Calculated properties

Bi4MgNb2O12 in Fmm2 | r2SCAN meta-GGA | density 7.72 g/cm^3 | energy above the lowest-energy combination of other phases 19 meV/atom | crystal binding energy relative to isolated atoms 5.13 eV per atom
potassium peroxide in P63/mmc | r2SCAN+rVV10 | density 2.68 g/cm^3 | energy above the lowest-energy combination of other phases 47 meV/atom | crystal binding energy relative to isolated atoms 3.07 eV per atom; vs lab value: K2O2 (Cmce): density 2.4 g/cm³
lead bismuth indium selenide PbBiInSe3 in P3m1 | r2SCAN meta-GGA | density 7.29 g/cm^3 | energy above the lowest-energy combination of other phases 80 meV/atom | crystal binding energy relative to isolated atoms 3.02 eV per atom
CsBrF4 in Immm | r2SCAN+rVV10 | density 4.26 g/cm^3 | energy above the lowest-energy combination of other phases -74 meV/atom | crystal binding energy relative to isolated atoms 2.77 eV per atom
intermetallic BaZn13 in Fm-3c | r2SCAN meta-GGA | density 7.24 g/cm^3 | energy above the lowest-energy combination of other phases -51 meV/atom | crystal binding energy relative to isolated atoms 1.73 eV per atom | N(E_F) 0.15 per eV per atom
BeThB2O6 in P21/c, no spin | r2SCAN meta-GGA | density 6.22 g/cm^3 | crystal binding energy relative to isolated atoms 6.96 eV per atom
PbSbO2Br in Cmcm | r2SCAN+rVV10 | density 7.45 g/cm^3 | energy above the lowest-energy combination of other phases -64 meV/atom | crystal binding energy relative to isolated atoms 4.01 eV per atom
potassium tin sulfide KSnS in P-3m1 | r2SCAN+rVV10 | density 3.00 g/cm^3 | energy above the lowest-energy combination of other phases 145 meV/atom | crystal binding energy relative to isolated atoms 3.29 eV per atom | N(E_F) 0.05 per eV per atom
uranium trioxide in Cmmm | r2SCAN+rVV10 | density 5.45 g/cm^3 | crystal binding energy relative to isolated atoms 6.68 eV per atom; vs lab value: UO3 (phase not stated): density 7.29 g/cm³ (288 to 298 K)
vanadium disilicide in Fddd | r2SCAN meta-GGA | density 4.74 g/cm^3 | energy above the lowest-energy combination of other phases 25 meV/atom | crystal binding energy relative to isolated atoms 5.11 eV per atom | N(E_F) 0.43 per eV per atom; vs lab value: VSi2 (C40, P6222): density 4.71 g/cm³ (calculated from X-ray cell)
PdZrSe2S2 in R-3m, no spin | r2SCAN+rVV10 | density 5.09 g/cm^3 | crystal binding energy relative to isolated atoms 4.70 eV per atom
hafnium tungsten rhenium germanide Hf3W2ReGe3 in Amm2 | r2SCAN meta-GGA | density 14.35 g/cm^3 | energy above the lowest-energy combination of other phases 105 meV/atom | crystal binding energy relative to isolated atoms 6.44 eV per atom | N(E_F) 0.83 per eV per atom
TaW2SbS6 in C2/m, no spin | optB86b-vdW | density 7.22 g/cm^3 | N(E_F) 0.051 per eV per atom
thallium indium telluride Tl2In2Te3 in R-3m | r2SCAN+rVV10 | density 6.77 g/cm^3 | crystal binding energy relative to isolated atoms 2.86 eV per atom | N(E_F) 0.05 per eV per atom
YbCd in Pm-3m | BEEF-vdW | density 8.40 g/cm^3 | N(E_F) 0.93 per eV per atom
Rb2ZrSCl4 in P4/mmm | r2SCAN meta-GGA | density 2.80 g/cm^3 | crystal binding energy relative to isolated atoms 4.07 eV per atom
intermetallic RhBe2 in Cmcm | DFT (PBEsol) | density 6.87 g/cm^3 | N(E_F) 0.19 per eV per atom; vs lab value: RhBe2 (phase not stated): density 6.775 g/cm³ (X-ray density)
AlReO2F4 in P4/mmm | r2SCAN+rVV10 | density 5.16 g/cm^3 | energy above the lowest-energy combination of other phases 71 meV/atom | crystal binding energy relative to isolated atoms 5.47 eV per atom | N(E_F) 0.13 per eV per atom
BaBrO2(ClO2) in Cm | r2SCAN meta-GGA | density 3.94 g/cm^3 | crystal binding energy relative to isolated atoms 3.09 eV per atom
rubidium zirconium selenide Rb2Zr3Se5 in P-3m1 | r2SCAN+rVV10 | density 5.49 g/cm^3 | energy above the lowest-energy combination of other phases 72 meV/atom | crystal binding energy relative to isolated atoms 4.83 eV per atom | N(E_F) 0.35 per eV per atom
CaSc3Zn8 in Pmmm | r2SCAN+rVV10 | density 5.48 g/cm^3 | energy above the lowest-energy combination of other phases 26 meV/atom | crystal binding energy relative to isolated atoms 2.72 eV per atom | N(E_F) 0.50 per eV per atom
SrHg in Pm-3m | r2SCAN meta-GGA | density 7.66 g/cm^3 | energy above the lowest-energy combination of other phases -72 meV/atom | crystal binding energy relative to isolated atoms 1.71 eV per atom | N(E_F) 0.62 per eV per atom
calcium palladium telluride CaPdTe in F-43m | r2SCAN+rVV10 | density 6.31 g/cm^3 | energy above the lowest-energy combination of other phases 96 meV/atom | crystal binding energy relative to isolated atoms 4.24 eV per atom
mercury bromide Hg2Br in C2/m | r2SCAN+D4 | density 8.12 g/cm^3
strontium hydride fluoride in Pnma | optB86b-vdW | density 3.91 g/cm^3 | energy above the lowest-energy combination of other phases 20 meV/atom
Nb4CuBe in P4/mcc | r2SCAN meta-GGA | density 7.97 g/cm^3 | energy above the lowest-energy combination of other phases 42 meV/atom | crystal binding energy relative to isolated atoms 5.60 eV per atom | N(E_F) 0.71 per eV per atom
CsBiCdSeS2 in Cmcm | r2SCAN+rVV10 | density 5.41 g/cm^3 | energy above the lowest-energy combination of other phases 44 meV/atom | crystal binding energy relative to isolated atoms 3.10 eV per atom
strontium telluride SrTe3 in Im-3m | r2SCAN meta-GGA | density 5.48 g/cm^3 | energy above the lowest-energy combination of other phases 132 meV/atom | crystal binding energy relative to isolated atoms 3.04 eV per atom | N(E_F) 0.34 per eV per atom
Cs3H(SH)2 in C2/m | r2SCAN+rVV10 | density 3.64 g/cm^3 | energy above the lowest-energy combination of other phases 68 meV/atom | crystal binding energy relative to isolated atoms 2.71 eV per atom
boron monosulfide in P42/m | r2SCAN+rVV10 | density 2.74 g/cm^3 | energy above the lowest-energy combination of other phases 65 meV/atom | crystal binding energy relative to isolated atoms 5.11 eV per atom
intermetallic Mo2CuAl5 in P-4m2 | r2SCAN meta-GGA | density 5.63 g/cm^3 | energy above the lowest-energy combination of other phases -18 meV/atom | crystal binding energy relative to isolated atoms 4.50 eV per atom | N(E_F) 0.05 per eV per atom
cinnabar-type mercuric oxide | optB86b-vdW | density 10.72 g/cm^3; vs lab value: density 11.14 g/cm³ (trigonal)